DFT results

With r²SCAN, we obtain for ScPtC2 (space group P4/nmm, #129) a crystal density of 8.884 g/cm^3, a mean nearest-neighbor separation of 1.778 Å, a unit-cell parameter a of 3.649 Å, a unit-cell parameter c of 7.415 Å and an average Pt-site bond length (4 nearest neighbors) of 2.271 Å. Calculations on Y3ScPt4Sb4 (space group P-43m, #215) with PBEsol yield a crystal density of 9.648 g/cm^3, a mean nearest-neighbor separation of 2.778 Å, a unit-cell parameter a of 6.477 Å, an average nearest-neighbor distance around Y (CN = 4) of 2.833 Å and an average nearest-neighbor distance around Sc (CN = 4) of 2.723 Å. With PBEsol, we obtain for ZrTi3Fe2Al6 (space group R3m) a crystal density of 4.667 g/cm^3, a mean nearest-neighbor separation of 2.608 Å, a unit-cell parameter a of 5.102 Å, a unit-cell parameter c of 24.08 Å, an average nearest-neighbor distance around Zr (CN = 16) of 3.003 Å and an average nearest-neighbor distance around Ti (CN = 16) of 2.983 Å. With r²SCAN+D3(BJ), we obtain for Hf2PtSe6 (space group R-3, #148) a crystal density of 7.805 g/cm^3, a mean nearest-neighbor separation of 2.577 Å, a unit-cell parameter a of 6.353 Å, a unit-cell parameter c of 18.73 Å and an average Pt-site bond length (6 nearest neighbors) of 2.554 Å. With r²SCAN, we obtain for MgAg3B (space group P6_3/mmc, #194) a crystal density of 7.606 g/cm^3, a mean nearest-neighbor separation of 2.387 Å, a unit-cell parameter a of 6.354 Å, a unit-cell parameter c of 4.479 Å and an average Ag-site bond length (2 nearest neighbors) of 2.303 Å. Calculations on pyrochlore lutetium dititanate (space group Fd-3m, #227) (+1% uniaxial strain along [001]) with r²SCAN yield a crystal density of 7.372 g/cm^3, a mean nearest-neighbor separation of 2.010 Å, a minimum distance from Ti to its nearest neighbors of 1.948 Å, a longest center-to-vertex distance in the Ti coordination polyhedron of 1.953 Å and a mean transverse normal strain of -0.244 %. When unstrained Lu2Ti2O7 (Fd-3m) is measured, the density is 7290 kg/m³, or 7.29 g/cm³. Calculations on NbWO4 (space group Pm, #6) with r²SCAN+D3(BJ) yield a crystal density of 7.970 g/cm^3, a mean nearest-neighbor separation of 2.023 Å, an average nearest-neighbor distance around Nb (CN = 6) of 2.074 Å and an average nearest-neighbor distance around W (CN = 6) of 2.023 Å. Calculations on TiMo3N4 (space group P-3m1, #164) with r²SCAN yield a crystal density of 8.223 g/cm^3, a mean nearest-neighbor separation of 2.153 Å, a unit-cell parameter a of 2.850 Å, a unit-cell parameter c of 11.25 Å and an average Ti-site bond length (6 nearest neighbors) of 2.158 Å. Calculations on TiMoCN (space group Pmm2, #25) with r²SCAN yield a crystal density of 6.929 g/cm^3, a mean nearest-neighbor separation of 2.152 Å, a unit-cell parameter a of 2.765 Å, a b lattice parameter of 2.918 Å, a unit-cell parameter c of 5.045 Å and an average Mo-site bond length (6 nearest neighbors) of 2.167 Å. Calculations on HfNbRuCu (space group Pmmm, #47) with r²SCAN yield a crystal density of 11.22 g/cm^3, a mean nearest-neighbor separation of 2.737 Å, a unit-cell parameter a of 3.148 Å, a b lattice parameter of 4.477 Å, a unit-cell parameter c of 4.577 Å and an average Hf-site bond length (12 nearest neighbors) of 2.896 Å. Calculations on Cd3BiClI2 (space group Pm, #6) with HSE06 yield a crystal density of 4.865 g/cm^3, a mean nearest-neighbor separation of 2.772 Å, a unit-cell parameter a of 7.513 Å, a b lattice parameter of 4.814 Å, a unit-cell parameter c of 7.895 Å and a β (conventional cell) of 92.86 deg. With rVV10, we obtain for HfMoS2Te2 (space group P-3m1, #164) a crystal density of 6.569 g/cm^3, a mean nearest-neighbor separation of 2.705 Å, a unit-cell parameter a of 3.768 Å, a unit-cell parameter c of 12.21 Å and an average Mo-site bond length (6 nearest neighbors) of 2.527 Å. With r²SCAN, we obtain for Co4Ni3Pt3Cu2 (space group I4/mmm) a crystal density of 12.85 g/cm^3, a mean nearest-neighbor separation of 2.547 Å, a unit-cell parameter a of 3.635 Å, a unit-cell parameter c of 21.98 Å, an average nearest-neighbor distance around Pt (CN = 12) of 2.577 Å and an average nearest-neighbor distance around Ni (CN = 12) of 2.577 Å. Calculations on ordered TiIn0.5Ga0.5 (space group P4/mmm, #123) with r²SCAN yield a crystal density of 6.766 g/cm^3, a mean nearest-neighbor separation of 2.795 Å, a unit-cell parameter a of 2.897 Å, a unit-cell parameter c of 8.194 Å and an average Ga-site bond length (12 nearest neighbors) of 2.806 Å. Calculations on Nb2FeNiSn2 (space group I-42d, #122) with r²SCAN yield a crystal density of 8.466 g/cm^3, a mean nearest-neighbor separation of 2.548 Å, a unit-cell parameter a of 5.955 Å, a unit-cell parameter c of 11.90 Å and an average Fe-site bond length (8 nearest neighbors) of 2.566 Å. Calculations on Ti2NbV3N6 (space group R3, #146) with r²SCAN yield a crystal density of 6.258 g/cm^3, a mean nearest-neighbor separation of 2.083 Å, a unit-cell parameter a of 4.940 Å, a unit-cell parameter c of 16.03 Å and an average V-site bond length (6 nearest neighbors) of 2.108 Å.